DFT results

[DFT-r2SCAN] AlAu3Ag2 (space group #65) (remark: metallic, and in good metals electrons carry most of the heat): ratio of bulk modulus to shear modulus = 6.20, longitudinal elastic wave velocity (vl) = 3.34 km s⁻¹, shear sound velocity = 1.22 km s⁻¹, average sound velocity = 1.38 km s⁻¹, characteristic Debye temperature Θ = 160 K, theoretical minimum κL = 0.49 W/(m K)
[DFT-r2SCAN] In3Au4Ba2Sb (space group #115): dNN(Au–In) = 2.73 Å, dNN(Au–Sb) = 2.86 Å, dNN(Ba–Au) = 3.64 Å
[r²SCAN+U+rVV10] FeYKCl6 (space group #5): dNN(Fe–Cl) = 2.48 Å, dNN(Y–Cl) = 2.63 Å, dNN(K–Cl) = 3.08 Å
[r²SCAN+rVV10 shifted to the HSE06 gap] C7H9BrClNO4 (space group P-1): long-wavelength limit of the optical refractive index n∞ = 1.71, optical permittivity ε_opt = 2.94, 589 nm refractive index = 1.75, Δn(λ → ∞) = 0.274, birefringence at 589 nm = 0.306, Abbe no. = 31
[DFT-r2SCAN] BaIn4F12 (space group Im-3m): optical absorption per unit volume of a small spherical particle in water between 400 and 700 nm = 1.9 μm²/μm³, optical absorption per unit volume of a small spherical particle in water between 700 and 1350 nm = 59 μm²/μm³
[DFT-r2SCAN] BaPt2GeSb (space group P21/m): E_f = -0.86 eV/atom
[DFT-r2SCAN] Al8LaBa3 (space group #160): Vzz at the La nucleus = 1.05 ×10²¹ V/m², La-site field-gradient asymmetry parameter = 0.00, La quadrupolar coupling magnitude = 5.21 MHz, maximum lanthanum nuclear quadrupole resonance (NQR) frequency = 1.12 MHz
[DFT-HSE06] CdCaBaSb2 (space group #36): theoretical Eg (direct) = 1.04 eV, theoretical fundamental gap including spin–orbit effects = 0.59 eV, theoretical minimum direct band gap with spin-orbit coupling = 0.89 eV
[DFT-r2SCAN] Ga6Hf10C (space group #162): dNN(Hf–C) = 2.31 Å, dNN(Hf–Ga) = 2.76 Å
[DFT-r2SCAN] La2RhIr4B4 (space group Fmmm): E_f = -0.79 eV/atom
[DFT-r2SCAN] CaLa3Cu4 (space group P4/mmm): imaginary part of the dielectric constant due to interband transitions at 0.5 eV = 65, imaginary part of the dielectric constant due to interband transitions at 0.75 eV = 37, imaginary part of the dielectric constant due to interband transitions at 1 eV = 30, imaginary part of the dielectric constant due to interband transitions at 1.25 eV = 21, imaginary part of the dielectric constant due to interband transitions at 1.5 eV = 12, imaginary part of the dielectric constant due to interband transitions at 2 eV = 12
[r²SCAN+rVV10] Ac3NCl6 (space group P-1): dNN(Ac–N) = 2.42 Å, dNN(Ac–Cl) = 2.90 Å
[DFT-r2SCAN] Ga7NiCa2 (space group #115): average partial charge on calcium by Bader partitioning = 1.39 e, average partial charge on nickel by Bader partitioning = -0.46 e, average partial charge on gallium by Bader partitioning = -0.33 e
[DFT-r2SCAN] NiCu2Zn (space group C2/m): ħω_p = 6.79 eV, square root of the mean-square Fermi velocity = 7.73 ×10⁵ m/s, λ × ρ0 = 8.46 ×10⁻¹⁶ Ω m², smallest intraband plasma frequency = 5.95 eV, largest principal plasma frequency = 7.46 eV, best-axis ρλ = 7.51 ×10⁻¹⁶ Ω m²
[DFT-r2SCAN] Cd4Na3F12 (space group #204): Vzz at the Na nucleus = 2.20 ×10²¹ V/m², Na-site field-gradient asymmetry parameter = 0.26, Na quadrupolar coupling magnitude = 5.53 MHz, maximum sodium nuclear quadrupole resonance (NQR) frequency = 2.79 MHz, Vzz at the Cd nucleus = 3.32 ×10²¹ V/m², Cd-site field-gradient asymmetry parameter = 0.00
[DFT-r2SCAN] AgRhCa2 (space group #123): mean atomic volume = 21.9 Å3/atom
[DFT-HSE06] TaLa2KO6 (space group #12): theoretical energy band gap = 5.33 eV
[DFT-r2SCAN] PtW (space group #51): mean atomic volume = 15.2 Å3/atom
[DFT-r2SCAN] ThGaBaN3 (space group #11): density-of-states mass of conduction electrons = 0.38 m_e, effective density of states for electrons at T = 300 K = 5.8e+18 cm^-3, energy distance from the lowest conduction band to the next = 0.21 eV, effective mass of a hole (m*h) = 1.1 m_e, DOS effective mass m*_DOS (holes) = 2.5 m_e, effective density of states for holes at T = 300 K = 1e+20 cm^-3
[DFT-r2SCAN] Ga2Rh3La (space group #191): real part of the dielectric function at 633 nm = -0.55, imaginary permittivity ε″ at 633 nm = 17
[DFT-r2SCAN] ScTiRh (space group P4/nmm): dip position in the reflection spectrum = 720 nm, minimum reflectance of the dip = 57 %
[DFT-r2SCAN] La5Cu2Ag5 (space group C2/m): (ρλ)_max (worst transport axis) = 31.1 ×10⁻¹⁶ Ω m²
[r²SCAN+U] VFeSbO6 (space group #102): slope of Eg versus pressure = 2.2 meV/GPa, theoretical dE_g/d ln V = -0.49 eV, theoretical slope of the minimum direct gap vs. ln(V/V0) = -0.49 eV, logarithmic derivative of the magnetic moment with respect to volume = 0.17, bulk modulus under hydrostatic loading = 224 GPa
[DFT-r2SCAN] Ga4La5 (space group #12): shear modulus = 21.9 GPa, tensile modulus = 55.6 GPa, transverse contraction ratio = 0.27, crystal density = 6.28 g/cm³, bulk modulus under hydrostatic loading = 32.5 GPa, universal elastic anisotropy (AU) = 3.4